Formula & Space group & Case & Method & Remark & Result \\
\hline
CaPbZr2O6 & P4/mmm & - & PBEsol & doubtful & conduction-band effective mass 0.69 mₑ \\
ordered Sn$_{0.0625}$Si$_{0.4375}$Ge$_{0.5}$ & #6 & - & PBEsol & - & shortest Si nearest-neighbour distance 2.352 Å; maximum distance from Si to its first-shell neighbors 2.439 Å \\
Ba2SnTiO6 & P4/mmm & +1% biaxial strain in the (110) plane, other dimensions held & PBE & - & conduction-band effective mass 0.28 mₑ \\
MoCo3Ge4 & R3 & - & r²SCAN & doubtful: it includes the strain energy of another functional's geometry & E$_f$ 0.00 eV per atom \\
InB$_2$P$_3$ & #146 & +2% (11-20) biaxial strain & r²SCAN & - & theoretical minimum vertical band gap 0.580 eV \\
Mg$_2$AsF & #160 & - & r²SCAN & - & theoretical minimum vertical band gap 1.605 eV \\
NiAs-type PtSn & - & under uniaxial strain of -1% in the [11-20] direction & r²SCAN & doubtful: it includes the strain energy of another functional's geometry & energy difference ΔE with respect to the unstrained lattice -0.221 meV per atom \\
ordered W$_{0.5}$Mo$_{0.5}$S$_{1.5}$Se$_{0.5}$ & #156 & -3% (0001) biaxial strain & PBE+D3(BJ) & - & length of lattice vector a 3.085 Å; cell length c 12.40 Å; ρ 7.386 g/cm³; average distance from each atom to its closest neighbor 2.407 Å; shortest W nearest-neighbour distance 2.394 Å; maximum distance from W to its first-shell neighbors 2.395 Å \\
ordered PbZr$_{0.5}$Ti$_{0.5}$O$_3$ & #99 & (001) biaxial strain, ε$_∥$ = -4.5%, ε$_⊥$ = 0 & PBEsol & - & average distance from each atom to its closest neighbor 1.998 Å; shortest O nearest-neighbour distance 1.767 Å; maximum distance from O to its first-shell neighbors 2.012 Å \\
ScYN2 & P2/m & - & PBEsol & without LO-TO splitting & highest optical phonon frequency at Γ 619 cm⁻¹ \\
sodium silver aluminum sulfide NaAgAl$_2$S$_4$ & #12 & 1 GPa & PBEsol & - & atomic volume 17.1 Å³ per atom \\
ordered W$_{0.75}$Mo$_{0.25}$O$_3$ & #99 & 8 GPa & LDA & doubtful: the gap is so narrow that the bands may be inverted & directionally averaged hole effective mass (harmonic mean) 1.583 mₑ \\
ordered ScGa$_{0.5}$Al$_{0.5}$O$_3$ & #8 & under uniaxial strain of +0.75% in the [100] direction & optB88-vdW & - & theoretical minimum vertical band gap 2.856 eV \\
B$_3$PSb$_2$ & #156 & +1% (0001) biaxial strain & SevenNet-0 (machine-learned potential) & - & atomic volume 16.6 Å³ per atom \\
zinc oxide ZnO & - & free-standing 2D crystal & rigid-ion Morse (force field) & - & average in-plane Young's modulus Y$_{2D}$ 118.4 N/m \\
ordered PtSn$_{0.5}$Si$_{0.5}$ & #31 & - & r2SCAN+rVV10 & - & N(E) within ~0.2 eV of E$_F$ 0.266 states/eV per atom \\